Formula	Space group	Method	Ti–neighbour distance averaged over the 8 closest atoms [Å]	Nb–neighbour distance averaged over the 8 closest atoms [Å]
TiNbCo₂NiAl	C2/m	DFT (r2SCAN)	2.611	2.614